DFT results

Task: estimate the r2SCAN+rVV10 result for the (010) surface of TlCu3In6SiTe13 (P1).
Answer: surface energy 0.44 J/m2

Task: estimate the r²SCAN result for Gd3NbO7 (Ama2).
Answer: density 7.44 g/cm³, energy above competing phases -4 meV/atom and cohesive energy 7.05 eV/atom

Q: What does r2SCAN with the coupling to phonons give for Mg2Cu3Ge (R-3m)?
A: The Sommerfeld coefficient γ in r2SCAN is 4.37 mJ/(mol K²).

Q: What does r²SCAN give for RbAsP2O7 (P-1, triclinic)?
A: The density is 3.09 g/cm³, the energy above competing phases is 16 meV/atom and the cohesive energy is 4.87 eV/atom.

Q: What does r²SCAN give for Au2YO4 (I41/a, tetragonal)?
A: The energy of formation is -1.48 eV/atom.

Q: What does DD-r2SCANH with spin-orbit coupling give for B8 MgTe?
A: The calculated band gap is 1.74 eV.
As measured, MgTe (phase not stated) has a band gap of 3.6 eV.

Q: What does r²SCAN give for MoTa4TiAs6 (P-6m2, hexagonal)?
A: The calculated band gap is 0.00 eV.

Task: estimate the r²SCAN result for TiHfPb2O6(2-1-13) (R3m, rhombohedral).
Answer: surface energy 1.03 J/m2

Q: What does r²SCAN give for Al4SiO8 (C2/m, monoclinic)?
A: The electronic permittivity by r2SCAN is 2.91.

Q: What does r2SCAN with the coupling to phonons give for Ti3ZrN3 (Cm, monoclinic) (spin-orbit: if heavy)?
A: The Sommerfeld coefficient γ in r2SCAN, with any correction for spin-orbit coupling is 10.85 mJ/(mol K²).

Q: What does r²SCAN give for Al4Ir3Os (Im-3m, cubic)?
A: The net moment is 0.00 μB/atom.

Q: What does r²SCAN give for Sc2S3(40-1) (C2/m, monoclinic)?
A: The surface energy is 0.50 J/m2.